{"compound": "Zn2Ag6Au", "system": "(110)-cut slab, about 11 Å thick (on the ordered crystal's own axes), with In for the outermost Ag", "method": "HISS", "remark": "doubtful: the cells may differ in a second way, such as a distortion that only some of them made, so their differences needn't come from the stated change", "work function φ [eV]": 4.31}
{"compound": "Mo2WTaN4", "space_group": "C2", "system": "neutral missing nitrogen atom (next to 3 Mo, 2 Ta and 1 W), 24-atom cell", "method": "rev-vdW-DF2", "density of states within about 0.4 eV of the Fermi energy [states/eV per atom]": 0.424}
{"compound": "delafossite AlCuO2", "space_group": "R-3m", "system": "tungsten atom occupying an aluminum lattice site, 1 in 13", "method": "DFT (PBEsol)", "remark": "doubtful: two programs disagree under PBEsol", "largest atomic spin magnetic moment [Bohr magnetons]": 1.484}
{"compound": "Ti2Mo8Ge3Si3", "space_group": "P1", "system": "neutral Ti vacancy, 32-atom cell", "method": "r2SCAN meta-GGA", "density of states within about 0.4 eV of the Fermi energy [states/eV per atom]": 0.545}
{"compound": "BaSr3Zn2", "space_group": "C2/m", "method": "r2SCAN meta-GGA", "density of states within about 0.4 eV of the Fermi energy [states/eV per atom]": 1.133}
{"compound": "Sn2V(0001) surface", "space_group": "P6422", "system": "12.1 Å film", "method": "r2SCAN meta-GGA", "remark": "doubtful", "density of states within about 0.2 eV of the Fermi energy [states/eV per atom]": 0.542, "spin polarisation in the vicinity of the Fermi level [%]": -13.69, "largest atomic spin magnetic moment [Bohr magnetons]": 2.722}
{"compound": "PbCuYS3", "space_group": "Pnma", "system": "antimony atom occupying a lead lattice site, 1 in 8", "method": "HSE06 hybrid DFT", "a-axis lattice constant [angstrom]": 10.28, "b-axis lattice constant [angstrom]": 3.927}
{"compound": "Sn2GeSe4", "space_group": "C2/m", "method": "PET-OMAD-S (machine-learned potential)", "ΔE_f [eV per atom]": -0.32}
{"compound": "PdScP", "space_group": "P31m", "system": "neutral missing phosphorus atom (next to 6 Pd and 3 Sc), 27-atom cell, from the pure elements", "method": "r²SCAN+D3(BJ)", "formation energy [eV]": 2.21}
{"compound": "Li2PdBr6", "space_group": "P-31m", "method": "HSE06+D3", "a-axis lattice constant [angstrom]": 6.514, "lattice parameter c [angstrom]": 6.429, "crystal density [g/cc]": 4.215, "mean distance to the closest neighbouring atom [angstrom]": 2.515, "average interlayer distance d [angstrom]": 6.429}
{"compound": "Cu2NiCo", "space_group": "P-6m2", "system": "iron atom occupying a nickel lattice site, 1 in 9", "method": "r2SCAN meta-GGA", "remark": "doubtful", "net μ_spin per cell [Bohr magnetons]": 22.18}
{"compound": "Ni2PdS4", "space_group": "I41/amd", "method": "r2SCAN meta-GGA", "a-axis lattice constant [angstrom]": 6.811, "lattice parameter c [angstrom]": 9.632}